DFT results

amorphous InGaZnO4 (cooled at 3 K/ps), Zn atom (bonded to 5 O at 1.91 to 2.41 Å), defect-free, quenched sample 8
functional: r²SCAN
remark: such values missed their lab check; a learned potential made the glass
⁶⁷Zn C_Q: 25.9 MHz
asymmetry parameter η of the electric field gradient tensor: 0.72